Computed values

At the PBEsol level, the (10-10) facet of YRhZn (#189) (12.2 Å film) shows a work function of 3.2 eV.
According to PBEsol, the (110) facet of Rh8Ni (#139) (16.9 Å film) has a work function of 5.2 eV.
According to HISS, the (100) facet of SrZn3 (#59) (8.6 Å film) has a work function of 3.3 eV.
According to r2SCAN, a neutral Hf vacancy (next to 4 S and 2 Se) in a sheet of Hf5S8Se2 (30-atom cell) (remark: doubtful: the cell, or its vacuum, may be too small for this result) has a work function of 6.7 eV.
At the HSE06 level, the (100) facet of BaAuAl2Ge (#107) (13.3 Å film) shows a work function of 3.4 eV.
At the HSE06 level, the (010) facet of Ta3W2Mo3 (#71) (11.2 Å film) shows a work function of 4.8 eV.
According to BEEF-vdW, the (100) facet of Fe2TlS2 (#139) (5.4 Å film) (remark: doubtful) has a work function of 4.3 eV.
According to r2SCAN, the (10-10) facet of Pd5Ni (#155) (5.4 Å film) has a work function of 4.8 eV.
At the r2SCAN level, the (100) facet of WTaAs3 (#12) (11.0 Å film) shows a work function of 4.9 eV.
According to r2SCAN, the (10-10) facet of KRhTe2 (#164) (7.1 Å film) has a work function of 4.2 eV.
At the PBEsol level, the (11-20) surface of HfZr2MoC4 (R3m) (6.5 Å film) shows a work function of 3.4 eV.
According to HISS, the (100) facet of Pt5Sn (#12) (4.2 Å film) has a work function of 5.0 eV.